r²SCAN+rVV10 predicts that MoZnF₆ in C2/m has a formation energy of -2.62 eV/atom. SevenNet-0 (machine-learned potential) predicts that Ni₇W₆ in R3̄m has a formation energy of -0.17 eV/atom. PBEsol gives Zn3Hg5Se4Te4 in P1 a formation energy of -0.29 eV/atom. r²SCAN+rVV10 predicts that an isolated sheet of La₂SeF₂Cl₂ in R3̄m (thickness 1 layer) (remark: doubtful: it includes the strain energy of another functional's geometry) has a formation energy of -3.38 eV/atom. mBEEF predicts that Ir₂Zr₂SiGe in Pmn2₁ has a formation energy of -1.08 eV/atom. HSE06 predicts that Ga₃PdPt₂Mg₃ in P6̄2m (remark: doubtful: it includes the strain energy of another functional's geometry) has a formation energy of -0.75 eV/atom. HSE06 gives Nb₆Ta₂Ti in C2/m (remark: doubtful: it includes the strain energy of another functional's geometry) a formation energy of 0.02 eV/atom. BEEF-vdW predicts that Zn3CdHgSeTe4 in Pm (remark: doubtful: it includes the strain energy of another functional's geometry) has a formation energy of -0.35 eV/atom. r2SCAN predicts that Zn₅Pd in Amm2 has a formation energy of -0.22 eV/atom. SevenNet-l3i5 (machine-learned potential) gives HfTiNi2GaBi in Fdd2 a formation energy of -0.42 eV/atom. PET-OMat-S (machine-learned potential) predicts that Pt₂NiCoFe₁₂ in I4/mmm has a formation energy of -0.04 eV/atom. r2SCAN predicts that TiCoSn in Pnma has a formation energy of -0.29 eV/atom. LDA predicts that GaInN₂ in Pmc2₁ (remark: doubtful: it includes the strain energy of another functional's geometry) has a formation energy of -0.61 eV/atom. PBEsol gives AlZrTaO6 in P42nm a formation energy of -3.11 eV/atom. vdW-DF-cx gives PdNi₂Co₂Si₁₀ in Imm2 (remark: doubtful: it includes the strain energy of another functional's geometry) a formation energy of -0.38 eV/atom. PBEsol predicts that NiMn₃Ta₂ in P6₃/mmc has a formation energy of -0.30 eV/atom. TM predicts that MnCuCs₂I₅Cl in Fmm2 (remark: doubtful: it includes the strain energy of another functional's geometry) has a formation energy of -1.09 eV/atom. PBEsol gives AlNiScN in P4/nmm a formation energy of -1.02 eV/atom. WC predicts that Fe₃MnTe₄ in P4̄3m (remark: not the ground state) has a formation energy of 0.20 eV/atom. PBEsol predicts that NiCo₂VSi₅ in Imm2 has a formation energy of -0.53 eV/atom. SevenNet-0 (machine-learned potential) predicts that Ni₇Pt₅ in C2/m has a formation energy of -0.04 eV/atom. revTPSS predicts that K2SrCr2O8 in R-3m (remark: doubtful: it includes the strain energy of another functional's geometry) has a formation energy of -2.07 eV/atom. PET-OMat-S+D3(BJ) (machine-learned potential) predicts that Ga₄As₂PBi in P4̄2m has a formation energy of -0.15 eV/atom. PBEsol gives Sr4AlGa5 in Amm2 a formation energy of -0.43 eV/atom. mBEEF gives PdTa in P4/mmm (remark: doubtful: it includes the strain energy of another functional's geometry) a formation energy of -0.34 eV/atom. r²SCAN+D3(BJ)-ATM predicts that Sn₄ZrS₁₀ in C2/m has a formation energy of -0.82 eV/atom. rSCAN gives YLuW2N6 in C2/c (remark: doubtful: it includes the strain energy of another functional's geometry) a formation energy of -1.20 eV/atom. PBEsol predicts that Bi₂AsS₂ in C2/m has a formation energy of -0.25 eV/atom. rev-vdW-DF2 gives Nb2Te in P4/nmm (remark: doubtful: it includes the strain energy of another functional's geometry) a formation energy of -0.22 eV/atom. SevenNet-l3i5 (machine-learned potential) gives ScMnSi in P4/nmm a formation energy of -0.63 eV/atom. r²SCAN+D3(BJ)-ATM+SOC gives TaTi₄N₄ in I4/m (remark: doubtful: it includes the strain energy of another functional's geometry) a formation energy of -1.75 eV/atom. HSE06 gives Ta₂LuYO₈ in I4̄ a formation energy of -3.40 eV/atom.